DFT results

WK2O4 [Fd-3m] / DFT-PBE / calculated band gap Eg: 4.83 eV
fluorite-type Ga2Pt / DFT-PBEsol / density of states N(E) averaged over approximately EF ± 0.2 eV: 0.393 states/eV per atom / average Fermi velocity: 10.34 10⁵ m/s / Hill shear modulus: 26.57 GPa / Young's modulus (Voigt–Reuss–Hill average): 74.63 GPa / elastic stiffness constant C11: 150.6 GPa / elastic stiffness constant C12: 119.5 GPa
MgO, -1.5% [110] uniaxial strain / DFT-PBE / lowest zone-center optical phonon frequency (negative if imaginary): 354.5 cm⁻¹ / one-third of the trace of the high-frequency dielectric tensor: 3.151 / n∞ (orientational average): 1.775; vs experimental value: unstrained MgO (NaCl type, Fm-3m): electronic permittivity 2.95 (infrared reflectivity oscillator fit); unstrained MgO (periclase, Fm-3m): refractive index 1.74 (visible light)
Hf2N2O [P21/m] / WC (remark: doubtful: it includes the strain energy of another functional's geometry) / formation energy from the elements: -2.45 eV per atom
ordered KBr0.75Cl0.25 [Pm-3m] / HSEsol / calculated Eg (direct): 5.534 eV
ordered SnGe0.5Si0.5O3 [R3] / DFT (LDA) (remark: doubtful: it includes the strain energy of another functional's geometry) / formation energy from the elements: -2.09 eV per atom
ZrHf3Si4 [Pm] / MACE-MPA-0 (machine-learned potential) / energy relative to the Cmc21 ordering with 40% unlike pairs: -0.791 meV per atom
Al2Co15Tm2 [R-3m] / DFT-PBE / a: 8.288 Å / cell length c: 12.19 Å
CuSr2CBr [P4/mmm] / DFT-PBE / density of states N(E) averaged over approximately EF ± 0.2 eV: 0.303 states/eV per atom
ordered Ga0.5Al0.5As0.5Sb0.5 [P3m1], +1% equibiaxial strain in (0001) / MACE-MPA-0+D3(BJ) (machine-learned potential) / average volume per atom: 25.9 Å³/atom
CuNi2Mn [Cmmm] / DFT (LDA) (remark: not the ground state) / average volume per atom: 10.5 Å³/atom
ordered Ba0.5Ca0.5NbO3 [P4/mmm] / DFT-PBEsol (remark: without LO-TO splitting) / ω_max(Γ): 689 cm⁻¹
Ga2AlPAs2 [I-4m2], -0.75% uniaxial strain along [100] / DFT-PBEsol / cell length c: 16.84 Å / mass density: 4.412 g/cm3 / average distance from each atom to its closest neighbor: 2.407 Å / shortest bond length from P to its first coordination sphere: 2.374 Å / longest P bond length in the first coordination shell: 2.380 Å / average transverse strain: 0.181 %
wurtzite MgS [P63mc] / DFT-r2SCAN / lowest zone-center optical phonon frequency (negative if imaginary): 93.12 cm⁻¹
Ge2HfSnO6 [I4mm], at p = 6 GPa / DFT-PBEsol / average volume per atom: 12.8 Å³/atom
hexagonal antiperovskite Ba3NBi / DFT-PBE / a: 7.765 Å / cell length c: 6.800 Å / mass density: 5.939 g/cm3 / average distance from each atom to its closest neighbor: 2.952 Å; vs experimental value: a = 7.611, c = 6.679 Å (2H, BaNiO3 type)
BaNCTeCl [P21/m], -2.4% equibiaxial strain in (100) / DFT-PBE / longest C bond length in the first coordination shell: 1.183 Å / out-of-plane strain ε⊥ for the (100) orientation: 1.875 %
Be2PbGe2 [P4/nmm], +4.5% [100] uniaxial strain / DFT-PBEsol (remark: doubtful: the k-mesh, or the interpolation on it, may be too coarse) / density of states N(E) averaged over approximately EF ± 0.2 eV: 0.253 states/eV per atom
ordered Ge0.5Si0.5O2 [Cmmm], -0.8% equibiaxial strain in (001) / DFT-r2SCAN / average volume per atom: 8.5 Å³/atom
MnP-type NiSi, +4.5% shear deformation between [010] and [100] / RPBE / density of states N(E) averaged over approximately EF ± 0.2 eV: 0.267 states/eV per atom
Cs2AgYCl6 [Fm-3m] / DFT-r2SCAN / directional harmonic mean hole mass ⟨1/mh*⟩⁻¹: 0.926 mₑ
AlB3N4 [P-6m2], at p = 8 GPa / rev-vdW-DF2 / a: 2.609 Å / cell length c: 22.73 Å / mass density: 2.861 g/cm3 / average distance from each atom to its closest neighbor: 1.553 Å / shortest bond length from B to its first coordination sphere: 1.506 Å / longest B bond length in the first coordination shell: 1.507 Å
V2MnCoBi2 [R3m] / DFT-PBE / formation energy from the elements: 0.22 eV per atom
AlInGaN3 [P4mm] / PET-OMat-S (machine-learned potential) (remark: without LO-TO splitting) / ω_max(Γ): 733 cm⁻¹